Relaxed structures from a DFT study of C on S's site in free-standing monolayer MoS2 (2H) under 2% biaxial compression

They can include metastable forms and reference structures, such as a clean host or a free molecule. Learned potentials proposed many of the starting structures, and made any amorphous part.

A slab (CMo36S71, charge +2), relaxed in r2SCAN+rVV10:
108
Lattice="18.6531 0 0 -9.3265 16.154 0 0 0 19" pbc="T T F"
S 0.001 1.792 7.823
S 3.139 1.787 7.945
S 15.514 1.788 7.94
S -1.571 4.531 7.925
S 1.571 4.533 7.927
S -7.736 15.231 7.942
S 7.736 15.229 7.939
S 6.234 1.797 8.002
S 9.327 1.791 8.011
S 12.417 1.796 8
S 4.677 4.488 7.991
S 7.774 4.487 8.014
S 10.879 4.489 8.013
S 13.978 4.489 7.99
S -3.116 7.198 7.993
S 0 7.204 7.975
S 3.116 7.197 7.993
S 6.226 7.183 8.01
S 9.328 7.173 8.016
S 12.427 7.182 8.01
S -4.665 9.869 8.008
S -1.56 9.883 8
S 1.558 9.884 8
S 4.666 9.868 8.007
S 7.769 9.866 8.01
S 10.884 9.867 8.011
S 9.328 12.549 7.989
S -6.212 12.551 7.998
S -3.101 12.563 8.006
S 0 12.563 8.006
S 3.099 12.562 8.004
S 6.212 12.551 7.996
S -4.638 15.24 7.983
S 4.639 15.24 7.98
S -1.552 15.257 8.008
S 1.549 15.258 8.007
Mo -1.545 2.708 9.463
Mo 1.545 2.711 9.466
Mo -3.104 5.385 9.549
Mo 0 5.381 9.521
Mo 3.107 5.384 9.55
Mo -6.205 16.148 9.54
Mo 6.207 16.149 9.535
Mo 9.324 16.146 9.472
Mo 6.215 0.003 9.579
Mo 12.438 0.001 9.576
Mo 4.653 2.681 9.559
Mo 7.778 2.691 9.592
Mo 10.876 2.691 9.591
Mo 14 2.68 9.556
Mo 6.215 5.387 9.585
Mo 9.326 5.381 9.597
Mo 12.44 5.386 9.584
Mo -1.552 8.083 9.569
Mo 1.552 8.084 9.569
Mo 4.663 8.074 9.585
Mo 7.778 8.076 9.594
Mo 10.877 8.077 9.594
Mo 13.989 8.074 9.585
Mo -6.214 10.77 9.588
Mo -3.113 10.771 9.586
Mo -0.001 10.767 9.583
Mo 3.113 10.77 9.585
Mo 6.215 10.771 9.586
Mo 9.326 10.767 9.584
Mo -7.772 13.47 9.556
Mo -4.664 13.457 9.577
Mo -1.549 13.462 9.588
Mo 1.55 13.463 9.586
Mo 4.662 13.457 9.574
Mo 7.773 13.468 9.554
Mo -0.001 16.152 9.59
C 0.004 1.768 10.344
S 3.049 1.793 11.1
S 15.604 1.794 11.096
S -1.529 4.454 11.096
S 1.529 4.458 11.098
S 4.644 4.477 11.143
S 14.011 4.475 11.141
S -3.096 7.169 11.147
S 0 7.155 11.131
S 3.096 7.169 11.147
S 9.326 12.579 11.144
S -7.788 15.299 11.105
S -4.675 15.259 11.148
S 4.677 15.259 11.144
S 7.785 15.297 11.103
S 6.203 1.798 11.157
S 9.328 1.79 11.174
S 12.45 1.796 11.154
S 7.763 4.486 11.171
S 10.891 4.486 11.17
S 6.215 7.178 11.169
S 9.328 7.175 11.177
S 12.438 7.176 11.169
S -4.662 9.868 11.168
S -1.556 9.867 11.16
S 1.555 9.869 11.16
S 4.663 9.869 11.166
S 7.77 9.877 11.168
S 10.882 9.878 11.169
S -6.229 12.577 11.154
S -3.11 12.568 11.164
S 0.001 12.558 11.167
S 3.11 12.567 11.162
S 6.227 12.579 11.151
S -1.562 15.258 11.166
S 1.563 15.26 11.164

A slab (CMo36S71, charge +2, net moment 2 μB), relaxed in r2SCAN+rVV10:
108
Lattice="18.6531 0 0 -9.3265 16.154 0 0 0 19" pbc="T T F"
S 0 1.794 7.824
S 3.148 1.783 7.937
S 15.505 1.783 7.937
S -1.564 4.527 7.937
S 1.564 4.527 7.937
S -7.743 15.228 7.937
S 7.742 15.228 7.937
S 6.234 1.794 7.996
S 9.327 1.796 8.008
S 12.419 1.795 7.997
S 4.673 4.493 7.989
S 7.777 4.489 8.011
S 10.877 4.489 8.011
S 13.98 4.493 7.991
S -3.117 7.193 7.997
S 0 7.207 7.98
S 3.117 7.193 7.997
S 6.222 7.182 8.011
S 9.327 7.179 8.016
S 12.432 7.182 8.012
S -4.664 9.871 8.009
S -1.556 9.879 8.004
S 1.556 9.879 8.004
S 4.664 9.871 8.008
S 7.772 9.867 8.011
S 10.882 9.866 8.011
S -6.21 12.549 7.997
S 6.21 12.55 7.996
S -3.103 12.558 8.004
S 0 12.564 8.005
S 3.103 12.559 8.004
S 9.327 12.552 7.99
S -4.639 15.242 7.979
S 4.639 15.242 7.979
S -1.547 15.253 8.003
S 1.547 15.253 8.004
Mo -1.556 2.692 9.468
Mo 1.556 2.693 9.468
Mo 0 5.392 9.533
Mo -6.21 16.149 9.532
Mo 6.211 16.15 9.533
Mo 9.326 16.152 9.467
Mo 6.22 -0.001 9.574
Mo 9.327 0.001 9.587
Mo 12.434 -0.001 9.574
Mo 4.657 2.685 9.553
Mo 7.773 2.691 9.587
Mo 10.88 2.691 9.588
Mo 13.996 2.685 9.555
Mo -3.1 5.382 9.555
Mo 3.1 5.382 9.554
Mo 6.217 5.383 9.584
Mo 9.327 5.386 9.594
Mo 12.437 5.384 9.585
Mo -4.663 8.078 9.588
Mo -1.555 8.078 9.575
Mo 1.555 8.078 9.574
Mo 4.663 8.078 9.587
Mo 7.773 8.076 9.594
Mo 10.88 8.076 9.595
Mo -6.216 10.768 9.588
Mo -3.11 10.768 9.587
Mo 0 10.771 9.586
Mo 3.11 10.768 9.587
Mo 6.216 10.768 9.587
Mo 9.327 10.77 9.584
Mo -7.769 13.47 9.554
Mo -4.662 13.46 9.574
Mo -1.553 13.46 9.585
Mo 1.553 13.46 9.585
Mo 4.662 13.46 9.574
Mo 7.769 13.47 9.554
C 0 1.794 10.346
S 3.061 1.789 11.1
S 15.592 1.789 11.101
S -1.525 4.448 11.101
S 1.526 4.448 11.101
S 4.645 4.476 11.142
S 14.008 4.476 11.143
S 0 7.164 11.142
S 9.327 12.585 11.143
S -7.791 15.3 11.1
S -4.676 15.264 11.141
S 4.677 15.264 11.141
S 7.791 15.3 11.101
S 6.202 1.794 11.151
S 9.326 1.794 11.169
S 12.451 1.794 11.152
S 7.766 4.484 11.169
S 10.887 4.484 11.169
S -3.1 7.165 11.153
S 3.101 7.165 11.152
S 6.213 7.175 11.169
S 9.326 7.179 11.176
S 12.44 7.175 11.17
S -4.663 9.872 11.17
S -1.553 9.867 11.163
S 1.554 9.867 11.162
S 4.663 9.872 11.169
S 7.773 9.878 11.169
S 10.88 9.878 11.169
S -6.225 12.578 11.152
S -3.112 12.567 11.162
S 0 12.564 11.167
S 3.113 12.567 11.162
S 6.225 12.578 11.152
S -1.559 15.258 11.162
S 1.559 15.257 11.162

A slab (CMo36S71, charge +1, net moment 1 μB), relaxed in r2SCAN+rVV10:
108
Lattice="18.6531 0 0 -9.3265 16.154 0 0 0 19" pbc="T T F"
S -0.001 1.793 7.822
S 3.147 1.786 7.941
S 15.51 1.783 7.947
S -1.565 4.531 7.938
S 1.568 4.526 7.938
S -7.738 15.226 7.94
S 7.742 15.231 7.946
S 6.237 1.793 8.001
S 9.326 1.794 8.015
S 12.42 1.795 8.003
S 4.672 4.491 7.994
S 7.776 4.49 8.016
S 10.878 4.488 8.017
S 13.979 4.49 7.995
S -3.115 7.194 7.999
S 0 7.206 7.982
S 3.117 7.196 8
S 6.223 7.181 8.016
S 9.325 7.177 8.021
S 12.431 7.182 8.015
S -4.665 9.87 8.013
S -1.555 9.882 8.007
S 1.558 9.88 8.008
S 4.663 9.87 8.014
S 7.771 9.868 8.016
S 10.882 9.866 8.015
S -6.208 12.551 8
S -3.099 12.558 8.008
S 0 12.564 8.012
S 3.103 12.561 8.01
S 6.211 12.55 8.002
S 9.325 12.552 7.994
S -4.639 15.242 7.983
S 4.638 15.241 7.986
S -1.546 15.255 8.009
S 1.55 15.254 8.011
Mo 0.008 0.002 9.472
Mo -1.545 2.699 9.471
Mo 1.548 2.692 9.467
Mo 0.001 5.388 9.531
Mo 6.206 16.147 9.54
Mo -6.211 16.151 9.533
Mo 6.219 -0.001 9.577
Mo 9.329 -0.001 9.592
Mo 12.435 0.001 9.58
Mo 4.659 2.682 9.556
Mo 7.773 2.693 9.592
Mo 10.879 2.691 9.593
Mo 13.997 2.683 9.56
Mo -3.103 5.384 9.556
Mo 3.1 5.386 9.555
Mo 6.215 5.383 9.588
Mo 9.328 5.383 9.599
Mo 12.438 5.385 9.588
Mo -4.662 8.075 9.59
Mo -1.553 8.082 9.576
Mo 1.554 8.079 9.576
Mo 4.664 8.076 9.591
Mo 7.773 8.078 9.598
Mo 10.879 8.075 9.598
Mo -6.217 10.77 9.59
Mo -3.11 10.768 9.59
Mo 0.002 10.769 9.589
Mo 3.11 10.771 9.591
Mo 6.216 10.768 9.592
Mo 9.328 10.77 9.588
Mo -7.77 13.467 9.556
Mo -4.658 13.459 9.576
Mo -1.552 13.463 9.59
Mo 1.552 13.46 9.591
Mo 4.664 13.459 9.58
Mo 7.769 13.47 9.559
C -0.008 1.785 10.356
S 3.057 1.791 11.098
S 15.598 1.79 11.101
S 1.527 4.447 11.098
S -1.526 4.454 11.101
S 4.642 4.474 11.143
S 14.009 4.476 11.146
S -0.001 7.16 11.139
S 9.327 12.584 11.146
S -7.786 15.297 11.102
S -4.678 15.263 11.142
S 4.674 15.262 11.147
S 7.793 15.302 11.102
S 6.203 1.793 11.154
S 9.325 1.793 11.172
S 12.452 1.796 11.157
S 7.765 4.486 11.172
S 10.889 4.485 11.172
S -3.097 7.166 11.152
S 3.099 7.167 11.153
S 6.214 7.174 11.171
S 9.325 7.178 11.178
S 12.44 7.177 11.171
S -4.664 9.87 11.169
S -1.553 9.868 11.164
S 1.555 9.866 11.165
S 4.662 9.87 11.171
S 7.773 9.879 11.171
S 10.882 9.877 11.171
S -6.224 12.579 11.153
S -3.111 12.567 11.165
S -0.001 12.562 11.17
S 3.113 12.568 11.167
S 6.227 12.577 11.156
S -1.56 15.259 11.165
S 1.561 15.258 11.167

A slab (CMo36S71), relaxed in r2SCAN+rVV10:
108
Lattice="18.6531 0 0 -9.3265 16.154 0 0 0 19" pbc="T T F"
S 0.001 1.795 7.819
S 3.148 1.782 7.948
S 15.506 1.782 7.948
S -1.562 4.527 7.948
S 1.564 4.527 7.948
S -7.741 15.229 7.948
S 7.742 15.229 7.948
S 6.235 1.793 8.006
S 9.327 1.795 8.021
S 12.419 1.793 8.006
S 4.671 4.491 8
S 7.776 4.489 8.022
S 10.878 4.489 8.022
S 13.983 4.491 8
S -3.115 7.195 8.006
S 0.001 7.208 7.989
S 3.116 7.195 8.006
S 6.222 7.181 8.022
S 9.327 7.179 8.028
S 12.433 7.181 8.022
S -4.663 9.871 8.021
S -1.555 9.881 8.015
S 1.556 9.881 8.015
S 4.665 9.871 8.021
S 7.773 9.868 8.022
S 10.881 9.868 8.022
S -6.207 12.55 8.006
S -3.101 12.558 8.015
S 0.001 12.564 8.019
S 3.102 12.558 8.015
S 6.208 12.55 8.006
S 9.327 12.556 8
S -4.638 15.242 7.989
S 4.639 15.242 7.989
S -1.545 15.253 8.015
S 1.547 15.253 8.015
Mo 0 0.012 9.473
Mo -1.543 2.686 9.473
Mo 1.544 2.686 9.474
Mo 0.001 5.393 9.538
Mo -6.21 16.149 9.538
Mo 6.211 16.149 9.538
Mo 9.327 -0.001 9.596
Mo 4.66 2.683 9.561
Mo 7.772 2.692 9.596
Mo 10.882 2.692 9.596
Mo 13.994 2.684 9.561
Mo -3.099 5.385 9.561
Mo 3.1 5.386 9.561
Mo 6.215 5.382 9.593
Mo 9.327 5.384 9.603
Mo 12.439 5.382 9.593
Mo -4.662 8.076 9.596
Mo -1.554 8.08 9.582
Mo 1.555 8.08 9.582
Mo 4.663 8.076 9.596
Mo 7.772 8.077 9.603
Mo 10.882 8.077 9.603
Mo -6.217 10.77 9.596
Mo -3.108 10.769 9.596
Mo 0.001 10.77 9.595
Mo 3.109 10.769 9.596
Mo 6.218 10.77 9.596
Mo 9.327 10.773 9.593
Mo -7.766 13.469 9.561
Mo -4.66 13.46 9.582
Mo -1.553 13.461 9.595
Mo 1.554 13.461 9.595
Mo 4.661 13.46 9.582
Mo 7.767 13.469 9.561
Mo -3.105 16.152 9.582
Mo 3.107 16.152 9.582
C 0.001 1.795 10.37
S 3.06 1.789 11.102
S 15.594 1.789 11.102
S -1.524 4.447 11.102
S 1.525 4.447 11.102
S 4.642 4.474 11.148
S 14.012 4.474 11.148
S 0.001 7.164 11.146
S 9.327 12.589 11.148
S -7.791 15.302 11.102
S -4.676 15.264 11.146
S 4.677 15.264 11.146
S 7.792 15.302 11.102
S 6.202 1.793 11.158
S 9.327 1.794 11.174
S 12.453 1.793 11.158
S 7.766 4.485 11.175
S 10.889 4.485 11.175
S -3.098 7.166 11.158
S 3.099 7.166 11.158
S 6.213 7.174 11.175
S 9.327 7.179 11.181
S 12.442 7.174 11.175
S -4.663 9.872 11.174
S -1.553 9.866 11.17
S 1.554 9.866 11.17
S 4.664 9.872 11.174
S 7.774 9.879 11.175
S 10.88 9.879 11.175
S -6.224 12.579 11.158
S -3.112 12.567 11.17
S 0.001 12.564 11.173
S 3.113 12.567 11.17
S 6.225 12.579 11.158
S -1.559 15.258 11.17
S 1.56 15.258 11.17

A slab (CMo36S71, net moment 2 μB), relaxed in r2SCAN+rVV10:
108
Lattice="18.6531 0 0 -9.3265 16.154 0 0 0 19" pbc="T T F"
S 0.001 1.794 7.819
S -1.565 4.512 7.939
S 1.565 4.519 7.936
S 7.748 15.235 7.946
S 3.125 1.789 7.963
S 6.227 1.794 8.01
S 9.327 1.794 8.024
S 12.425 1.794 8.006
S 15.525 1.792 7.951
S 4.676 4.489 7.998
S 7.776 4.486 8.024
S 10.879 4.487 8.024
S 13.981 4.49 8.001
S -3.114 7.19 8.003
S 0 7.198 7.988
S 3.115 7.19 8.002
S 6.223 7.182 8.019
S 9.329 7.177 8.028
S 12.433 7.181 8.022
S -4.663 9.872 8.021
S -1.557 9.88 8.014
S 1.555 9.881 8.011
S 4.664 9.871 8.017
S 7.772 9.866 8.019
S 10.884 9.868 8.022
S -6.213 12.557 8.009
S -3.105 12.564 8.019
S -0.001 12.566 8.02
S 3.102 12.562 8.013
S 6.213 12.556 8.005
S 9.329 12.552 7.997
S -7.754 15.243 7.96
S -4.646 15.247 7.994
S 4.647 15.248 7.991
S -1.552 15.256 8.021
S 1.549 15.257 8.018
Mo -0.015 0.042 9.488
Mo -1.515 2.685 9.474
Mo 1.506 2.696 9.482
Mo 0.004 5.373 9.531
Mo 6.224 16.15 9.54
Mo 6.212 0.002 9.589
Mo 9.326 0 9.6
Mo 12.439 0.002 9.584
Mo 4.655 2.691 9.567
Mo 7.771 2.689 9.599
Mo 10.885 2.69 9.598
Mo 14 2.685 9.564
Mo -3.098 5.379 9.56
Mo 3.104 5.377 9.559
Mo 6.215 5.385 9.592
Mo 9.327 5.382 9.604
Mo 12.44 5.383 9.593
Mo -4.66 8.074 9.595
Mo -1.554 8.076 9.579
Mo 1.554 8.079 9.577
Mo 4.662 8.074 9.592
Mo 7.773 8.076 9.601
Mo 10.882 8.077 9.603
Mo -6.216 10.772 9.597
Mo -3.109 10.771 9.597
Mo 0 10.768 9.593
Mo 3.109 10.77 9.593
Mo 6.218 10.771 9.593
Mo 9.326 10.771 9.591
Mo -4.666 13.465 9.587
Mo -1.554 13.462 9.598
Mo 1.554 13.462 9.596
Mo 4.662 13.463 9.581
Mo 7.78 13.468 9.562
Mo 10.874 13.468 9.566
Mo -6.213 16.148 9.55
C 0.018 1.771 10.517
S 3.04 1.802 11.107
S 15.616 1.798 11.102
S -1.521 4.433 11.106
S 1.526 4.444 11.114
S 14.014 4.474 11.148
S 0.001 7.15 11.137
S -7.807 15.306 11.113
S 4.687 15.267 11.146
S 7.797 15.301 11.117
S 6.195 1.798 11.165
S 9.328 1.794 11.177
S 12.459 1.794 11.162
S 4.644 4.478 11.15
S 7.765 4.485 11.176
S 10.89 4.484 11.176
S -3.095 7.161 11.157
S 3.097 7.162 11.153
S 6.212 7.177 11.174
S 9.328 7.179 11.181
S 12.442 7.175 11.176
S -4.662 9.87 11.174
S -1.553 9.863 11.168
S 1.554 9.864 11.167
S 4.663 9.871 11.17
S 7.772 9.878 11.173
S 10.88 9.879 11.174
S -6.232 12.582 11.162
S -3.115 12.568 11.172
S 0.002 12.562 11.174
S 3.115 12.567 11.169
S 6.229 12.582 11.155
S 9.325 12.582 11.152
S -4.682 15.266 11.157
S -1.562 15.26 11.173
S 1.563 15.26 11.17

A slab (CMo36S71), relaxed in HSE06:
108
Lattice="18.5239 0 0 -9.262 16.0422 0 0 0 19" pbc="T T F"
S 0 1.782 7.836
S 3.13 1.77 7.943
S 15.394 1.77 7.943
S -1.555 4.499 7.943
S 1.555 4.499 7.943
S -7.686 15.12 7.943
S 7.687 15.12 7.943
S 6.193 1.781 8.004
S 9.262 1.783 8.02
S 12.331 1.781 8.004
S 4.64 4.461 7.999
S 7.722 4.458 8.021
S 10.802 4.458 8.021
S 13.884 4.461 7.999
S -3.095 7.146 8.004
S 3.095 7.146 8.004
S 6.179 7.132 8.021
S 9.262 7.13 8.028
S 12.346 7.132 8.021
S 0 7.159 7.987
S -4.632 9.803 8.02
S -1.545 9.812 8.013
S 1.545 9.812 8.013
S 4.632 9.803 8.02
S 7.718 9.799 8.021
S 10.806 9.799 8.021
S -6.164 12.462 8.004
S -3.08 12.472 8.013
S 0 12.477 8.018
S 3.08 12.472 8.013
S 6.164 12.462 8.004
S 9.262 12.467 7.999
S -4.606 15.136 7.987
S -1.535 15.147 8.013
S 1.535 15.147 8.013
S 4.606 15.136 7.987
Mo 0 0.001 9.461
Mo -1.542 2.673 9.461
Mo 1.543 2.673 9.461
Mo 0 5.354 9.527
Mo -6.169 16.039 9.526
Mo 6.169 16.039 9.527
Mo 6.178 -0.001 9.572
Mo 9.262 -0.001 9.587
Mo 12.347 -0.002 9.572
Mo 4.629 2.665 9.551
Mo 7.718 2.673 9.587
Mo 10.806 2.673 9.587
Mo 13.896 2.665 9.551
Mo -3.079 5.349 9.551
Mo 3.079 5.349 9.551
Mo 6.172 5.346 9.584
Mo 9.262 5.347 9.594
Mo 12.352 5.346 9.584
Mo -4.63 8.021 9.587
Mo -1.544 8.024 9.572
Mo 1.544 8.024 9.572
Mo 4.631 8.021 9.587
Mo 7.718 8.021 9.594
Mo 10.806 8.021 9.594
Mo -6.175 10.695 9.587
Mo -3.087 10.695 9.587
Mo 0 10.695 9.586
Mo 3.087 10.695 9.587
Mo 6.175 10.695 9.587
Mo 9.262 10.698 9.584
Mo -7.712 13.375 9.551
Mo -4.628 13.367 9.572
Mo -1.543 13.368 9.586
Mo 1.543 13.368 9.586
Mo 4.629 13.367 9.572
Mo 7.712 13.375 9.551
C 0 1.782 10.341
S 3.04 1.777 11.084
S 6.158 1.781 11.141
S 12.366 1.781 11.141
S 15.485 1.777 11.084
S -1.515 4.417 11.084
S 1.515 4.417 11.084
S 4.61 4.444 11.13
S 13.914 4.444 11.13
S -3.077 7.116 11.141
S 0 7.112 11.126
S 3.078 7.116 11.141
S -6.181 12.492 11.141
S 6.182 12.492 11.141
S 9.262 12.502 11.13
S -7.737 15.195 11.084
S -4.646 15.16 11.126
S 4.646 15.159 11.126
S 7.738 15.195 11.084
S 9.262 1.782 11.156
S 7.712 4.454 11.158
S 10.813 4.454 11.158
S 6.169 7.125 11.158
S 9.262 7.13 11.164
S 12.355 7.125 11.158
S -4.631 9.804 11.156
S -1.543 9.798 11.152
S 1.543 9.798 11.152
S 4.631 9.804 11.156
S 7.72 9.811 11.158
S 10.804 9.811 11.158
S -3.092 12.481 11.152
S 0 12.477 11.155
S 3.092 12.481 11.152
S -1.549 15.153 11.152
S 1.549 15.153 11.152

A slab (CMo36S71, charge -1, net moment 1 μB), relaxed in r2SCAN+rVV10:
108
Lattice="18.6531 0 0 -9.3265 16.154 0 0 0 19" pbc="T T F"
S 0.002 1.794 7.816
S 3.134 1.787 7.957
S 6.227 1.792 8.012
S 9.327 1.794 8.027
S 12.427 1.792 8.011
S 15.522 1.786 7.957
S -1.558 4.512 7.957
S 1.56 4.512 7.958
S 4.669 4.49 8.006
S 7.775 4.487 8.028
S 10.879 4.487 8.027
S 13.985 4.49 8.005
S -3.111 7.188 8.012
S 0 7.199 7.997
S 3.112 7.188 8.012
S 6.219 7.181 8.028
S 9.327 7.179 8.033
S 12.435 7.181 8.027
S -4.662 9.872 8.027
S -1.554 9.878 8.022
S 1.555 9.878 8.022
S 4.663 9.872 8.027
S 7.771 9.869 8.028
S 10.882 9.87 8.028
S -6.211 12.557 8.012
S -3.103 12.56 8.022
S 0 12.564 8.026
S 3.104 12.561 8.022
S 6.212 12.557 8.011
S 9.327 12.557 8.006
S -7.752 15.24 7.958
S -4.646 15.247 7.997
S 4.647 15.247 7.996
S 7.754 15.239 7.957
S -1.549 15.253 8.022
S 1.549 15.253 8.022
Mo 0.001 0.047 9.486
Mo 3.11 0 9.546
Mo 15.545 0 9.545
Mo -1.512 2.668 9.485
Mo 1.514 2.668 9.486
Mo 0 5.385 9.546
Mo 9.327 -0.001 9.602
Mo 4.655 2.688 9.569
Mo 7.769 2.69 9.601
Mo 10.885 2.69 9.6
Mo 14 2.688 9.568
Mo -3.1 5.379 9.568
Mo 3.101 5.379 9.569
Mo 6.214 5.382 9.598
Mo 9.327 5.383 9.607
Mo 12.44 5.382 9.597
Mo -4.659 8.075 9.601
Mo -1.552 8.076 9.589
Mo 1.553 8.077 9.589
Mo 4.66 8.075 9.601
Mo 7.771 8.077 9.608
Mo 10.883 8.077 9.607
Mo -6.217 10.773 9.601
Mo -3.107 10.769 9.602
Mo 0 10.769 9.602
Mo 3.109 10.77 9.602
Mo 6.218 10.773 9.601
Mo 9.327 10.774 9.598
Mo -7.772 13.471 9.569
Mo -4.662 13.463 9.589
Mo -1.554 13.461 9.602
Mo 1.555 13.461 9.601
Mo 4.664 13.463 9.588
Mo 7.773 13.471 9.569
Mo -3.11 16.152 9.589
Mo 3.111 16.152 9.588
C 0.001 1.795 10.521
S 3.046 1.796 11.114
S 15.609 1.796 11.113
S -1.523 4.431 11.113
S 1.524 4.431 11.113
S -7.805 15.311 11.113
S 7.806 15.311 11.113
S 6.195 1.794 11.165
S 9.327 1.794 11.178
S 12.459 1.794 11.164
S 4.641 4.474 11.154
S 7.765 4.483 11.179
S 10.889 4.483 11.179
S 14.013 4.474 11.153
S -3.096 7.16 11.164
S 0 7.156 11.152
S 3.097 7.16 11.165
S 6.211 7.174 11.179
S 9.327 7.179 11.184
S 12.443 7.174 11.179
S -4.662 9.871 11.178
S -1.553 9.865 11.175
S 1.554 9.865 11.175
S 4.663 9.872 11.178
S 7.773 9.88 11.179
S 10.88 9.88 11.179
S -6.228 12.584 11.165
S -3.114 12.568 11.175
S 0.001 12.564 11.179
S 3.115 12.569 11.175
S 6.229 12.584 11.164
S 9.327 12.59 11.154
S -4.683 15.268 11.152
S -1.561 15.259 11.175
S 1.562 15.259 11.175
S 4.685 15.268 11.151

A slab (CMo36S71, charge -1, net moment 1 μB), relaxed in HSE06:
108
Lattice="18.5239 0 0 -9.262 16.0422 0 0 0 19" pbc="T T F"
S 0 1.782 7.824
S 3.114 1.774 7.957
S 6.186 1.78 8.017
S 9.263 1.782 8.035
S 12.339 1.78 8.019
S 15.41 1.773 7.959
S -1.549 4.483 7.959
S 1.549 4.484 7.958
S 4.639 4.46 8.01
S 7.722 4.456 8.035
S 10.803 4.456 8.036
S 13.886 4.46 8.012
S -3.09 7.139 8.018
S 3.091 7.14 8.017
S 6.177 7.132 8.035
S 9.262 7.13 8.042
S 12.348 7.132 8.036
S 0 7.151 8.002
S -4.63 9.804 8.035
S -1.543 9.81 8.03
S 1.544 9.811 8.03
S 4.631 9.804 8.035
S 7.717 9.801 8.035
S 10.807 9.801 8.035
S -6.167 12.469 8.017
S -3.081 12.473 8.029
S 0 12.477 8.035
S 3.082 12.474 8.03
S 6.168 12.469 8.018
S 9.262 12.469 8.011
S -7.698 15.133 7.958
S -4.612 15.14 8.001
S -1.537 15.147 8.029
S 1.538 15.148 8.03
S 4.613 15.14 8.003
S 7.697 15.132 7.959
Mo 0 0.044 9.477
Mo 3.087 0 9.539
Mo 15.437 0 9.541
Mo -1.505 2.651 9.477
Mo 1.505 2.651 9.477
Mo 0 5.347 9.54
Mo 6.173 -0.001 9.586
Mo 9.262 -0.001 9.602
Mo 12.351 -0.001 9.588
Mo 4.623 2.67 9.563
Mo 7.715 2.671 9.599
Mo 10.809 2.671 9.6
Mo 13.902 2.67 9.565
Mo -3.08 5.341 9.565
Mo 3.08 5.342 9.564
Mo 6.171 5.345 9.596
Mo 9.262 5.346 9.608
Mo 12.353 5.345 9.597
Mo -4.627 8.019 9.6
Mo -1.542 8.02 9.587
Mo 1.542 8.02 9.586
Mo 4.628 8.019 9.6
Mo 7.717 8.022 9.608
Mo 10.807 8.022 9.608
Mo -6.174 10.699 9.599
Mo -3.086 10.695 9.602
Mo 0 10.695 9.602
Mo 3.087 10.695 9.602
Mo 6.175 10.699 9.6
Mo 9.262 10.699 9.596
Mo -7.719 13.378 9.564
Mo -4.63 13.37 9.586
Mo -1.543 13.368 9.601
Mo 1.544 13.368 9.602
Mo 4.631 13.37 9.587
Mo 7.72 13.378 9.565
C 0 1.782 10.511
S 3.023 1.784 11.098
S 15.502 1.784 11.1
S -1.512 4.399 11.099
S 1.513 4.399 11.099
S 4.607 4.442 11.141
S 13.917 4.442 11.143
S 0 7.103 11.14
S 9.263 12.505 11.142
S -7.751 15.207 11.098
S -4.654 15.164 11.139
S 4.654 15.164 11.141
S 7.753 15.206 11.099
S 6.15 1.782 11.152
S 9.262 1.782 11.169
S 12.374 1.782 11.154
S 7.71 4.452 11.17
S 10.814 4.452 11.17
S -3.074 7.108 11.153
S 3.075 7.108 11.153
S 6.167 7.124 11.17
S 9.262 7.13 11.176
S 12.357 7.125 11.17
S -4.631 9.804 11.169
S -1.543 9.795 11.166
S 1.543 9.795 11.166
S 4.631 9.803 11.169
S 7.719 9.812 11.17
S 10.805 9.813 11.17
S -6.186 12.499 11.153
S -3.094 12.482 11.166
S 0 12.477 11.171
S 3.094 12.482 11.167
S 6.187 12.498 11.154
S -1.552 15.154 11.166
S 1.551 15.154 11.167
